Calculated properties

crystal	space group	case	theory	result
Ca2Nb3O10Rb	P4/mmm, No. 123	-	r2SCAN	electron density-of-states effective mass 0.91 m0; electron effective density of states (Nc) at room temperature 2.2e+19 cm^-3; energy separation between the two lowest conduction bands 0.09 eV; hole effective mass m_p* 3.5 m0; valence-band density-of-states effective mass 9.3 m0; VB effective density of states at room temperature 7.1e+20 cm^-3
FeK4P2S8	P-1, No. 2	-	r2SCAN+rVV10	electron density-of-states effective mass 2.7 m0; electron effective density of states (Nc) at room temperature 1.1e+20 cm^-3; gap to the next-higher conduction band in the same spin channel 0.76 eV; spin splitting between the conduction band edges 0.54 eV; hole effective mass m_p* 12 m0; valence-band density-of-states effective mass 6.5 m0
Ir9ZnZr2	P4/mmm, No. 123	193Ir nuclear gamma resonance (NGR) spectrum	r2SCAN	average isomer shift relative to Ir metal 0.40 mm/s
PdZn2	Cmcm, No. 63	-	r2SCAN	CIELAB lightness 85; color coordinate a* 2; yellowness (b*) 19; chroma (C*_ab) 19